DFT results

formula	symmetry	case	method	remark	result
tetragonal (P42/nmc) ZrO2 co-doped with 3.12 at.% Ca and 6.25 at.% Nb (cation basis)	-	cell and ions relaxed to zero stress, single Zr29Nb2CaO64 SQS cell	DFT-HSE06	not checked against measurements	mean electronic dielectric constant 4.75
ZnEt2 adsorbed on bare RuAl(110)	-	coverage 1.00 per nm², reacted: split into ZnC2H5 (on Ru) and C2H5 (on Ru), 1 Zn-C bond opened	rev-vdW-DF2	the same calculation in r2SCAN+rVV10 missed its lab check; other products may be lower	adsorption energy of the reacted state relative to the gas-phase molecule (negative if exothermic) -2.40 eV
non-crystalline In–Ga–Zn oxide with [In]:[Ga]:[Zn] = 5:1:6	-	O atom (bonded to 3 In and 1 Zn; to 2 In and 2 Zn without the defect; 3.80 Å from the defect) at interstitial H (charge -1; as a hydroxyl; nearest metals Zn at 2.4 Å, In at 2.6 Å, In at 2.8 Å, In at 2.9 Å and In at 3.1 Å)	HSE06 on r2SCAN geometries	such values missed their lab check; a learned potential made the glass; metals trap two of the electrons, and in HSE06 such forms are almost never as stable as charge +1; includes a lasting rearrangement of the glass	¹⁷O quadrupole coupling constant (C_Q) 3.61 MHz
clean Ru(0001) surface	-	HCOOH adsorbed, 1.01 nm² supercell, gas pressure 10 Pa	transition-state theory on optB88-vdW//r2SCAN+rVV10	not checked against measurements	log10 θ_mol,eq (fractional, non-reactive) at 250 °C -4.6
C	Fd-3m, #227	[100] tensile deformation with full transverse and shear relaxation	DFT-r2SCAN	-	volume change at 15% tensile strain 14.3 %; volume change at 17.5% tensile strain 17.1 %; volume change at 20% tensile strain 20.3 %; volume change at 22.5% tensile strain 23.5 %; volume change at 25% tensile strain 26.7 %; volume change at 27.5% tensile strain 30.2 %
CHNH/IrSi(011), Si-terminated, axes b < a < c	-	-	rev-vdW-DF2	-	Bader net charge Q_ads -0.54 e; adsorbate-induced work function change, one adsorbate per 1.57 nm² -0.49 eV; highest harmonic vibrational frequency of the adsorbate 3398 cm-1
SiF4(ads) on surface-fluorinated monoclinic-phase ZrO2(-111) with 18.0 F per 100 Å²	-	adsorbed as the whole molecule, 0.75 per square nanometre	HSE06-D3//r2SCAN+rVV10	not checked against measurements; the surface is metastable, as it has a lower form	adsorbate binding energy E_b (more negative = stronger binding) -0.42 eV
non-crystalline In–Ga–Zn oxide with [In]:[Ga]:[Zn] = 1:2:1	-	O atom (bonded to 2 Ga and 2 Zn; to 2 Ga and 1 Zn without the defect; 3.64 Å from the defect) at an O vacancy holding one H (charge -1; as H on metal; the missing O was bonded to 1 In, 1 Ga and 1 Zn; nearest metals In at 2.0 Å, Zn at 2.1 Å, Ga at 2.6 Å, Ga at 3.2 Å and Zn at 3.5 Å)	HSE06 on r2SCAN geometries	such values missed their lab check; a learned potential made the glass; metals trap two of the electrons, and in HSE06 such forms are almost never as stable as charge +1; includes a lasting rearrangement of the glass	¹⁷O quadrupole coupling constant (C_Q) -2.58 MHz
gas-phase dissociative electron attachment e⁻ + Ta(NEt2) → Ta + NEt2⁻	-	-	ωB97M-V//ωB97X-D3(BJ)	not checked against measurements; an atom's spin-orbit lowering may be too small	thermodynamic energy threshold E_thr at 0 K 2.69 eV
CH2C(O)O adsorbed on Rh(111)	-	-	rev-vdW-DF2	-	shortest C–Rh bond length between adsorbate and surface 2.14 Å; shortest O–Rh bond length between adsorbate and surface 2.05 Å; C–H bond distance in the adsorbate 1.09 Å; C–C bond length in the adsorbate 1.46 Å; C–O bond distance in the adsorbate 1.31 Å
gas-phase ion-pair formation e⁻ + Ru(cod)(CO)3 → Ru(CO)3⁻ + cod⁺ + e⁻	-	cod: 1,5-cyclooctadiene	B2GP-PLYP-D3(BJ)//ωB97X-D3(BJ)	not checked against measurements	thermodynamic energy threshold E_thr at 0 K 9.27 eV
Al(110) slab	Fm-3m, #225	outermost Al atom of a relaxed 1×1 slab, thickness 15.5 Å, interlayer spacing 1.41 Å at the cleavage plane	DFT-r2SCAN	-	outward relaxation relative to the bulk-terminated position -0.10 Å; magnitude of the lateral shift from the unrelaxed bulk position 0.00 Å; net Bader charge -0.07 e; minimum Al-Al distance 2.75 Å